Crystal; Symmetry; Case; Theory; Remark; Result
COH* → OH* + C* on O/Rh(111) (O precoverage = 6.0 nm⁻²); -; lateral cell area: 1.01 nm²; harmonic transition-state theory on rev-vdW-DF2; this method missed its lab check on clean surfaces' barriers; "decadic logarithm of the forward rate coefficient in s⁻¹ at 200 °C -7.6; decadic logarithm of the forward rate coefficient in s⁻¹ at 300 °C -4.1; decadic logarithm of the forward rate coefficient in s⁻¹ at 400 °C -1.6; log10 k_b (s⁻¹ per site, unit coverages) at 300 °C 6.1"
a free-standing (111) film of 5 cation layers cut from rhombohedral (R3) HfO2; -; indexed on a 5.1 × 5.1 × 5.1 Å cell, at +1.5% biaxial strain, bare, faces named by its polarization as cut; r2SCAN+rVV10; "not checked against measurements; the film left that phase as it relaxed, and what it became depends on the search"; "mean cation q_Bader (cation layer 1 from the +P face) 2.63 e; mean cation q_Bader (cation layer 2 from the +P face) 2.66 e; mean cation q_Bader (cation layer 3 from the +P face) 2.67 e; mean cation q_Bader (cation layer 4 from the +P face) 2.67 e; mean cation q_Bader (cation layer 5 from the +P face) 2.64 e"
Sc2Pt3Si2; Pbam; r2SCAN structure, axes c < a < b; PBEsol + Boltzmann transport with a constant relaxation time; "the same calculation in r2SCAN missed its lab check on Hall coefficients for a constant mean free path; the mean Hall coefficient's sign depends on the scattering that is assumed; so anisotropic that a polycrystal's value can lie far from the mean"; "normal Hall coefficient at 295 K (low field along a, negative for n-type conduction) 20.7 ×10⁻¹⁰ m³/C; initial slope dρ_H/dB of the ordinary Hall resistivity for B ∥ b at 295 K (negative if electron-like) -9.86 ×10⁻¹⁰ m³/C; initial slope dρ_H/dB of the ordinary Hall resistivity at 295 K for B ∥ c (negative if electron-like) -5.25 ×10⁻¹⁰ m³/C; orientationally averaged weak-field ordinary Hall coefficient at 295 K 1.85 ×10⁻¹⁰ m³/C"
an isolated pair of neutral Ne and I atoms; -; lowest electronic state found, relative to the separate atoms; scalar-relativistic r2SCAN; not checked against measurements; "interaction energy ΔE_int at 0.5 Å 1030.8 eV; interaction energy ΔE_int at 0.6 Å 595.4 eV; interaction energy ΔE_int at 0.7 Å 368.9 eV; interaction energy ΔE_int at 0.8 Å 233.9 eV; interaction energy ΔE_int at 0.9 Å 146.1 eV; interaction energy ΔE_int at 1 Å 91.15 eV"
Ir(CH₂CHCH₂)₃ on the Al/Ir-terminated (110) surface of IrAl at an initial CH₂CHCH₂ coverage of 2.8 nm⁻²; -; lateral cell area: 1.79 nm²; optB88-vdW//rev-vdW-DF2; "the same calculation in rev-vdW-DF2 missed its lab check on clean surfaces; it binds differently on the clean surface"; E_ads − E_ads(clean surface), positive if weaker -0.07 eV
a-Si₃N₄ with an areal density of 4.3 per nm² for NH₂ and 4.3 per nm² for NH; -; "reaction N-H* + HfCl4 → N-HfCl3* + HCl at a full inhibitor layer of 1,2-ethanedithiol (bound by ethanedithiol + NH2* → C2H5S2* + NH3; 3.4 per nm²), 10 Pa gas pressure, 1.16 nm² cell"; transition-state theory on ωB97M-V//r2SCAN+rVV10; "not checked against measurements; from a constrained structure, not a true saddle; its edge-sharing tetrahedra may be unusually reactive; one patch of a glass that a learned potential made; the reference layer relaxed to a lower form; the slab has a lower form; with estimated vibrations"; log10 of the first-order rate constant for reaction of the adsorbed species, in s⁻¹, at 250 °C -7.6
Si(100)-2×1:H, with a single H on every dimer atom; -; reaction Si-H* + HfCp(NMe2)3 → Si-NMe2* + HfH(C5H5)(NMe2)2 (HfCp(NMe2)3 = (cyclopentadienyl)tris(dimethylamido)hafnium), slab cell with a surface area of 1.18 nm²; r2SCAN+rVV10; not checked against measurements; "energy change of reaction from isolated reactants to adsorbed products -0.25 eV; reaction energy from the separated reactants to the separated products 0.35 eV; energy required to desorb the gaseous product 0.60 eV"
monoclinic ZrO₂; P2₁/c, no. 14; N-for-O substitution, charge 0, spin 1/2, on the O site with 3 Zr at a mean 2.09 Å, about C1 symmetry, nucleus: Zr with 6 O at 2.04 to 2.27 Å and 1 N at 2.20 Å, 2.2 Å from the atom with the most spin; DFT-HSE06; "this charge is never the stable one; the isotropic part lacks core polarization"; ⁹¹Zr dipolar hyperfine term T (A∥ = a_iso + 2T) 0.56 MHz
GaAs; -; antisite As on the Ga sublattice, charge +1, spin 1/2, about Td symmetry, nucleus: Ga with 4 As at 2.45 to 2.46 Å, 4.63 Å from the atom with the most spin, mean of 12 alike; DFT-HSE06; the isotropic part lacks core polarization; "Fermi contact term for ⁶⁹Ga -1.53 MHz; ⁶⁹Ga anisotropic hyperfine parameter b (A∥ = a + 2b) -0.10 MHz"
corundum (Al₂O₃); -; Ta-for-Al substitution, global-minimum configuration found for each charge state; DFT-HSE06; "the supercell may bias an open shell's anisotropy; not checked against measurements"; "ε(+2/+1) − E_VBM at ΔV/V = -1.5% (hydrostatic) 4.414 eV; ε(+2/+1) − E_VBM at ΔV/V = +1.5% (hydrostatic) 4.429 eV; ε(+2/+1) − E_VBM at -2% biaxial (001) strain 4.367 eV; ε(+2/+1) − E_VBM at +2% biaxial (001) strain 4.241 eV; ε(+2/+1) − E_VBM for the lowest-energy orientation under [100] uniaxial stress at -1% strain 4.391 eV; ε(+2/+1) − E_VBM for the lowest-energy orientation under [100] uniaxial stress at +1% strain 4.375 eV"
homogeneous gas reaction SnCl₄ + SiF₂ → Sn(SiClF₂)Cl₃ (bond insertion); -; -; PW6B95-D3(BJ)//ωB97X-D3(BJ); -; enthalpy change of the reaction at 298 K -171.0 kJ mol⁻¹
2H-WS2; P63/mmc; Rh on W's site; r2SCAN+rVV10; the spin is unsure; "no. of unpaired electrons for defect charge 0 1; no. of unpaired electrons for defect charge -1 0.0; local magnetic moment on the Rh atom in charge state 0, within its PAW sphere 0.15 μB"
Pca2₁ ZrO₂ with 6.25% Ce on the cation sites; -; film orientation (001), biaxial strain -3%, one Zr₃₀Ce₂O₆₄ SQS, switching path: uniform, via Pbcm, oxygen through the cation planes; DFT-PBEsol; not checked against measurements; "ΔE_sw (switching barrier) 95.4 meV per formula unit; E_reversed − E_initial (dopants fixed in place) -0.2 meV per formula unit; P_sp (half the switching charge along c) 66.8 μC cm⁻²"
dissociation of an isolated AsO₂I molecule into AsOI and O⁻ upon capture of a free electron; -; -; PBE0-D3(BJ)//ωB97X-D3(BJ); not checked against measurements; reaction threshold energy from thermochemistry at 0 K 1.55 eV
Ru; P63/mmc; Cd on Ru's site at the coherent twin boundary on (10-12); RPBE on r2SCAN geometries; "not checked against measurements; the reference site may not be converged"; "ΔE_seg (smaller-volume site in the fault plane, negative = segregation favored) 0.151 eV; ΔE_seg (most favorable site near the fault, negative = segregation favored) -0.639 eV"
pristine (100) surface of TiN; -; "reaction [C6H5N]H* + MoF6 → [C6H5N]MoF5* + HF at a full inhibitor layer of aniline (bound by aniline → C6H6N* + ½ H2; 4.5 per nm²), 10 Pa gas pressure, 1.78 nm² cell"; transition-state theory on rev-vdW-DF2//r2SCAN+rVV10; "not checked against measurements; from a constrained structure, not a true saddle; the adsorbed precursor is ionized, so this holds only at about one per cell; the top may be a constrained point on the way into the layer; with estimated vibrations"; "log10 of the site-normalized net reaction rate in s⁻¹ at 250 °C, with competing channels neglected -10.5; log10 of the site-normalized net reaction rate in s⁻¹ at 400 °C, with competing channels neglected -8.0; log10 of the site-normalized net reaction rate in s⁻¹ at 550 °C, with competing channels neglected -6.4"